[PBEsol ΔSCF on r²SCAN+rVV10 geometries] bare W(110), surface W atom (bonded to H and 10 W, and to Si of the adsorbate; 0.1 Å above the adsorbate-free surface's top heavy atom; one of 4 alike) beside reacted Si2H6 (split into 2 × SiH3 (on W)), coverage 0.88 per nm² (remark: its lab check passed, but had no case like this; other products may be lower): W 4f7/2 binding energy (referenced to the Fermi level, calibrated to one measured line) = 31.09 eV, binding energy offset of the tungsten 4f7/2 photoemission peak from the substrate's own peak = -0.30 eV